First-principles data

| Crystal | Space group | Case | Theory | Remark | Result |
|---|---|---|---|---|---|
| Al3O7P | R3m | (01-11)-oriented surface | r2SCAN meta-GGA | may be polar | γ_surf 1.9 J m⁻² |
| VSc2O4 | P-1 | - | r2SCAN meta-GGA | - | bulk modulus B 172 GPa |